Calculated properties

- H-passivated 4H-SiC(000$\bar{1}$), one H per surface C, after H→Cl exchange of 9.2 atoms per nm², 0.98 nm² surface cell: rev-vdW-DF2//r²SCAN+rVV10 (remark: a rebuilt layer, which a real surface needn't reach; on the hexagonally stacked one of this polytype's two terraces; r2SCAN+rVV10 missed its lab check on level shifts) shift of the vacuum level from the unmodified surface (against the potential deep in the slab) 2.55 eV
- a-SiO$_2$ (1.4 free OH nm⁻²), etch step (*O)3Si(OH) + HF(g) + HF(g) → (*O)3SiF + HF(g) + H2O(g) (HF replacing OH, with a second HF as the proton's relay), Si site with initial Si-O bond lengths of 1.62, 1.64, 1.64 and 1.66 Å, cleavage of the 1.62 Å bond, 1.45 nm² surface cell: HSE06-D3(BJ)//r²SCAN+rVV10 with a ωB97M-V cluster correction (remark: not checked against measurements; one patch of a glass that a learned potential made; one site of one small amorphous model; the surface is metastable, as it has a lower form) co-adsorption energy of both molecules before reaction (negative if bound) -1.19 eV
- the gas-phase silylation GeH4 + SiH2Cl2 → GeH3SiHCl2 + H2: transition-state theory with Eckart tunneling on ωB97M-V//ωB97X-D3(BJ) (remark: not checked against measurements) log10 of the rate constant in cm³ molecule⁻¹ s⁻¹ (100 °C, high-pressure limit) -50.0, log10 of the rate constant in cm³ molecule⁻¹ s⁻¹ (200 °C, high-pressure limit) -42.2, log10 of the rate constant in cm³ molecule⁻¹ s⁻¹ (300 °C, high-pressure limit) -37.1, log10 of the rate constant in cm³ molecule⁻¹ s⁻¹ (400 °C, high-pressure limit) -33.4
- diamond cubic Si (Fd-3m), Bi on Si's site, charge 0, spin 1/2, about Td symmetry, nucleus: Si with 4 Si at 2.36 Å, 6.67 Å from the atom with the most spin, mean of 4 alike: r²SCAN on HSE06 geometries (remark: the cell is far too small for this state; the isotropic part lacks core polarization) isotropic ²⁹Si hyperfine coupling a -7.27 MHz, axial ²⁹Si hyperfine coupling b (A∥ = a + 2b) -0.07 MHz
- the reactant complex of the gas-phase protolysis MoO2(OH)Cl + H2O → MoO2(OH)2 + HCl, singlet: PBE0-D3(BJ)//ωB97X-D3(BJ) (remark: not checked against measurements) enthalpy at 298 K relative to the separated reactants -31.8 kJ/mol
- orthorhombic TiSi$_2$ (Fddd), C54 structure, axes b < a < c, uniaxial compression along [100], other stresses relaxed: DFT (r2SCAN) Young's modulus (at small strain) 326 GPa
- the reaction (CH3)3CNH2* → CH3C(CH2)(CH3)NH2* + H* on Mo(110) precovered with 1.7 C6H6 per nm², 1.75 nm² cell: harmonic transition-state theory on rev-vdW-DF2 (remark: this method missed its lab check on clean surfaces' barriers; may be too fast, as any rise to the separated fragments isn't counted) log10 of the forward rate constant in s⁻¹ (200 °C) 7.6, log10 of the forward rate constant in s⁻¹ (300 °C) 8.4, log10 of the forward rate constant in s⁻¹ (400 °C) 9.0
- P-4m2 phase of GaAlAs$_2$ with beryllium substituted for 3.12% of its gallium atoms (3.4×10²⁰ dopants per cm³), periodically doped ordered alloy, neutral impurities, r2SCAN cell parameters from before doping, excluding SOC: TASK on r²SCAN geometries (remark: not checked against measurements) energy of the conduction valley at Γ relative to the band edge (undoped host) 0.161 eV, change on doping in the energy of the conduction valley at Γ relative to the band edge -0.007 eV, energy of the conduction valley at 0.94 of the way from Γ to M relative to the band edge (undoped host) 0.354 eV, change on doping in the energy of the conduction valley at 0.94 of the way from Γ to M relative to the band edge -0.009 eV
- diamond (C), N$_{\mathrm{i}}$ defect, net magnetization 1 μB (q = 0), 0 μB (q = -1): hybrid DFT (HSE06) (remark: such values missed their lab check) relaxation energy (charge 0, from the geometry of charge -1) 0.06 eV, Huang Rhys factor (charge 0, from the geometry of charge -1) 0.65, effective phonon energy (charge 0, along the 0/-1 configuration coordinate) 92 meV, relaxation energy (charge -1, from the geometry of charge 0) 0.06 eV, Huang Rhys factor (charge -1, from the geometry of charge 0) 0.64, effective phonon energy (charge -1, along the 0/-1 configuration coordinate) 91 meV
- silicon-rich amorphous SiN:H containing 13 at.% hydrogen (modeled as Si$_{52}$N$_{56}$H$_{16}$), reaction Si-H + NH3 → Si-NH2 + H2 of one molecule with one Si-H bond, for one typical 1.49 Å Si–H bond, with the attacked Si bonded to 1 H, 2 N and 1 Si, and the leaving H to 1 Si: r²SCAN+rVV10 (remark: not checked against measurements; the glass is a bond-switching model) energy of the molecule beside the bond before it reacts (relative to the free gas and the empty glass) 0.95 eV
- β-Si$_3$N$_4$, Vac$_{\mathrm{N}}$-O$_{\mathrm{N}}$ complex, N sites with 3 Si ligands, mean bond length 1.73 Å, and 3 Si ligands, mean bond length 1.74 Å, net spin moment 0 μB when the charge is 0 and 1 μB when it is -1, metastable geometry at charge -1: DD-r²SCAN + one-dimensional multiphonon theory with HSE06 coupling (remark: from an extrapolated curve; such values missed their lab check badly, and real capture can be far faster) direct multiphonon capture cross-section at 300 K (electron capture at charge 0) 3.1e-18 cm²
- monoclinic ZrO2 (P21/c), Al on Zr's site next to Cl on O's site, charge -1, spin 1/2, on the O site with 3 Zr at a mean 2.09 Å, about C1 symmetry, nucleus: Zr with 7 O at 2.03 to 2.33 Å, 3.96 Å from the atom with the most spin: hybrid DFT (HSE06) net spin on the atom (in its Voronoi cell) 0.023 electrons, net s spin on the atom (in its PAW sphere) 0.002 electrons, net d spin on the atom (in its PAW sphere) 0.019 electrons
- amorphous indium-zinc oxide (1:5 In:Zn), In atom (bonded to 5 O; 3.99 Å from the defect) at interstitial H (charge -1; as H on metal; nearest metals Zn at 1.7 Å, Zn at 1.7 Å, Zn at 2.6 Å, In at 2.6 Å and In at 3.3 Å): HSE06 on r²SCAN geometries (remark: such values missed their lab check, which had only other elements; a learned potential made the glass; usually not the lowest form at this charge) quadrupole coupling C_Q of ¹¹⁵In 191 MHz
- the reaction Rh(EtCp)(cod)* → Rh(cyclo[CH2CH2CHCHCH2CHCHCH])(EtCp)* + H* on Rh(211) precovered with 7.3 CO per nm², 1.78 nm² cell, cod: 1,5-cyclooctadiene: RPBE//rev-vdW-DF2 (remark: the saddle has no imaginary mode on a rigid slab) energy of the transition state relative to the gas-phase reactant 3.83 eV, energy of the transition state less that on the clean surface, both relative to the gas 3.01 eV
- tetragonal HfSiO$_4$ (I4$_1$/amd), Mn$_{\mathrm{Hf}}$ defect, charge -1, spin 2, about C2v symmetry, nucleus: Mn with 6 O at 1.97 to 2.22 Å, part of the defect and with the most spin: PBEsol on HSE06 geometries (remark: not checked against measurements) quadrupole coupling eQVzz/h of ⁵⁵Mn 46.7 MHz
- Al$_2$O$_3$(0001) (α phase, clean surface), C atom (bonded to H, O and 2 C; one of 4 alike) of intact adsorbed Ti(OiPr)4, coverage = 0.73/nm2: HSE06 ΔSCF on r²SCAN+rVV10 geometries (remark: not checked against measurements) core-level C 1s binding-energy shift (relative to C bonded to H, O and 2 C in gaseous Ti(OiPr)4) -0.25 eV